Simulation summary

DFT-r2SCAN gives Ti₃Pd₂PtGe₂Si [Amm2, No. 38] a formation energy referenced to the P6̄2m phases of Ti₃Pd₃Ge₂Si and Ti₃Pt₃Ge₂Si of -5.097 meV per atom.